Within PBE0-D3(BJ)//ωB97X-D3(BJ), gaseous SnH2Cl2 (name: dichlorodihydridotin) (remark: not checked against measurements) is found to have a vertical ionization potential of 10.96 eV, an AIE of 10.49 eV, an AEA of 1.43 eV and an anion vertical electron detachment energy (VEDE) of 3.06 eV.
Within ωB97M-V//ωB97X-D3(BJ), the gas-phase silylation Ni(CH2CHCH2)Cp + Si2H6 → Ni(SiH3)Cp + SiH3CH2CHCH2 is found to have an Eckart tunneling correction factor for the highest transition state on the singlet pathway at 100 °C of 1, an Eckart tunneling correction factor for the highest transition state on the singlet pathway at 200 °C of 1, an Eckart tunneling correction factor for the highest transition state on the singlet pathway at 300 °C of 1 and an Eckart tunneling correction factor for the highest transition state on the singlet pathway at 400 °C of 1.